Computed values

We ran GGA-PBEsol on Y2Ni3MnGe4 (space group P-4m2) (-2.4% biaxial strain in the (001) plane) and found that its net spin moment is 0.21 μ_B/atom.

When NbGe₂ (space group I4/mmm) ((001)-plane biaxial strain: -1.5%) is calculated with HISS, the density of electronic states g(E) within roughly 0.2 eV on either side of the Fermi level is 0.226 states/eV per atom, the avg. Fermi velocity vF is 9.057 10⁵ m/s, the energy relative to the unstrained structure is 8.994 meV atom⁻¹ and the half-trace of the in-plane stress tensor (compression negative) is -5.874 GPa.

We ran GGA-PBEsol on CO2 (space group Pnma) (remark: doubtful: it includes the strain energy of another functional's geometry) and found that its formation energy from the elements is -1.25 eV atom⁻¹.

When PbSi₅C₃Ge₃ (space group P3m1) is calculated with PET-MAD-S 1.6 (machine-learned potential), the minimum optical phonon frequency ω_min at the Γ point (imaginary modes negative) is 12.02 cm^-1.

We ran DFT-LDA on CaIrO3-type MgGeO₃ ((001)-plane biaxial strain: +1%) and found that its CBM effective mass is 0.29 m_e.

We ran SevenNet-l3i5 (machine-learned potential) on Nb₄VRh₅ (space group P4/mmm) and found that its formation energy from the elements is -0.39 eV atom⁻¹.

When WTa₃Co₇Cu (space group P3m1) is calculated with EAM (force field), the Hill shear modulus is 65.61 GPa, the polycrystalline Young's modulus (Hill) is 177.0 GPa, the C11 is 293.6 GPa, the C12 is 146.3 GPa, the C13 is 143.3 GPa and the C33 is 306.1 GPa.

We ran HSE on MgAg₂GeTe₄ (space group I4̄2m) and found that its calculated direct band gap is 0.821 eV.

We ran HSEsol on La2Ir3CuGa4 (space group P-4m2) (-2% biaxial strain in the (110) plane) (remark: doubtful) and found that its energy relative to the unstrained structure is 1.318 meV atom⁻¹.

When Al₅N₂P₂Sb (space group R3m) is calculated with SevenNet-0 (machine-learned potential) (remark: without LO-TO splitting), the top zone-centre optical mode is 638 cm^-1.

We ran r²SCAN-L on rock-salt InP (space group Fm3̄m) ((001)-plane biaxial strain: -1%) and found that its density of electronic states g(E) within roughly 0.2 eV on either side of the Fermi level is 0.532 states/eV per atom, its avg. Fermi velocity vF is 6.527 10⁵ m/s, its energy relative to the unstrained structure is 2.300 meV atom⁻¹ and its half-trace of the in-plane stress tensor (compression negative) is -1.808 GPa.

We ran HSE on Be₄CdTe₅ (space group P3m1) and found that its calculated VBM–CBM gap is 1.71 eV.